At the hybrid DFT (HSE06) level, a neutral Sn vacancy defect (site 2 of 6) in orthorhombic Sn3Ge3Si (space group Imm2, orthorhombic) (28-atom simulation cell, with respect to the elemental phases) (remark: doubtful: it includes the strain energy of another functional's geometry) shows a formation energy of 2.3 eV. According to mTASK, the (11-20) surface plane of rhombohedral Al3B2As5 (space group R3m, rhombohedral) (7.5 Å thick layer) has an ionization potential of 5.3 eV. According to r2SCAN+D3(BJ), monoclinic ordered HfS1.75Se0.25 (space group Cm, monoclinic) (remark: doubtful) has an electron effective mass of 0.60 m_e. According to BLYP, a neutral Sc vacancy defect in tetragonal La2Sc2Ge2N (space group I4/mmm, tetragonal) (cell size N_atoms = 35) has a density of states within about 0.4 eV of the Fermi level of 0.527 states/eV per atom. According to OFR2, a neutral H interstitial in RuIrO4 (space group I41md) (24-atom cell, from the pure elements) (remark: doubtful: it includes the strain energy of another functional's geometry) has a formation energy of 0.1 eV. At the HISS+SOC level, the (11-20) surface plane of rhombohedral ordered Ga0.6Al0.4P0.2Sb0.8 (space group R3m, rhombohedral) (4.2 Å thick layer) (remark: doubtful: this k-mesh is coarse for a metal) shows an electron affinity of 3.6 eV. At the DFT (r2SCAN) level, Au substituting for Pd (site 2 of 2) in HfFePd6 (space group P63/mmc) (1 in 24) shows a density of states within about 0.4 eV of the Fermi level of 0.441 states/eV per atom, a spin polarisation near the Fermi level of -28.62 %, a net spin moment of the cell of 17.01 μB and a largest spin moment on one atom of 3.671 μB. According to HSE03, hexagonal Ca5ZnPb3 (space group P6_3/mcm, hexagonal) has a density of states within about 0.4 eV of the Fermi level of 0.506 states/eV per atom. At the optPBE-vdW level, orthorhombic AgZn2GaSe4 (space group Fmm2, orthorhombic) shows a hole mass (harmonic mean over directions) of 0.180 m_e. According to DFT (r2SCAN), a Zn substitutional on Al in tetragonal AgAlGeO4 (space group I-4, tetragonal) (substituted fraction x = 1/5) has a net spin moment of the cell of 1 μB and a largest spin moment on one atom of 0.116 μB. According to hybrid DFT (HSE06), tetragonal Ti3GaN (space group P4/mbm, tetragonal) (remark: doubtful: it includes the strain energy of another functional's geometry) has a formation energy of -1.1 eV/atom. At the hybrid DFT (HSE06) level, an Ir substitutional on Pt (site 3 of 3) in tetragonal V4Pt5Pd (space group P4/mmm, tetragonal) (20% Ir substitution) shows a density of states within about 0.4 eV of the Fermi level of 0.527 states/eV per atom. According to PBEsol+DMFT, hexagonal Zr2NiP2 (space group P6_3/mmc, hexagonal) has a largest lasting moment of a d shell in the paramagnet of 0.022 μB, a largest instantaneous moment of a d shell of 0.959 μB and a mass enhancement of the quasiparticles of 1.024. According to hybrid DFT (HSE06), a neutral Au vacancy defect (next to 1 Au, 12 Ni and 3 Sc) in rhombohedral ScNi8Au3 (space group R3m, rhombohedral) (36-atom simulation cell, with respect to the elemental phases) (remark: doubtful: it includes the strain energy of another functional's geometry) has a formation energy of 2.2 eV. At the DFT (r2SCAN) level, a Cl substitutional on Se (site 1 of 2) in monoclinic TiSn3S4Se4 (space group C2, monoclinic) (substituted fraction x = 1/8) shows a lattice constant a of 12.93 Å, a lattice constant b of 7.508 Å, a lattice constant c of 7.410 Å, a mean distance from the doped site to its 3 nearest neighbours of 2.742 Å and a change in volume per atom of -0.019 %. At the AM05 level, a neutral native In interstitial in tetragonal ZrPdIn5 (space group P4/mmm, tetragonal) (cell size N_atoms = 28) shows a density of states within about 0.4 eV of the Fermi level of 0.500 states/eV per atom.